| Formula | Symmetry | Functional | Electron eff. mass (2° off the (100) normal) [m_0] | Electron effective mass me* (2° off the b-axis) [m_0] |
|---|---|---|---|---|
| C7H10ClN3O3S | P-1 | r2SCAN+rVV10 | 6.2 | 14 |